With r2SCAN+rVV10, we obtain for LaNb<sub>2</sub>Os<sub>2</sub> (#139) (along: 0 0 1) an ideal tensile strength of 18.6 GPa and a critical tensile strain ε<sub>c</sub> at peak stress of 48 %.

Calculations on tetragonal LiMn<sub>2</sub>O<sub>4</sub> (along: 1 1 0) with r2SCAN meta-GGA yield an ideal tensile strength of 23.8 GPa and a critical tensile strain ε<sub>c</sub> at peak stress of 28 %.

Calculations on Al<sub>8</sub>Cr<sub>4</sub>Er (#139) (along: 0 0 1) with DFT (PBEsol) yield an ideal tensile strength of 17.7 GPa and a critical tensile strain ε<sub>c</sub> at peak stress of 32 %.

Calculations on Cr<sub>2</sub>MgO<sub>4</sub> (#227) (along: 1 0 0) with DFT (PBEsol) yield an ideal tensile strength of 40.6 GPa and a critical tensile strain ε<sub>c</sub> at peak stress of 28 %.